Calculated properties

Q: What does rev-vdW-DF2 give for an As-for-Te substitution (site 2 of 3) in trigonal MoWSeTe₃ in P3m1, No. 156 (1 out of 12) (remark: doubtful)?
A: The net spin moment of the cell is 0.333 μB and the largest spin moment on one atom is 0.046 μB.

Task: estimate the r2SCAN result for the (100) surface of CsCNS in Pnma (4.1 Å film).
Answer: surface energy 0.12 J/m2

Task: estimate the PBEsol result for rhombohedral Ta₂Li₁₆P₈O in R3̄, No. 148.
Answer: energy of formation -0.82 eV/atom

Q: What does rev-vdW-DF2 give for a two-dimensional crystal of rhombohedral Sb₂SeTe₂ in R3m, No. 160 (1-layer-thick film) (remark: doubtful)?
A: The ionization energy is 5.16 eV.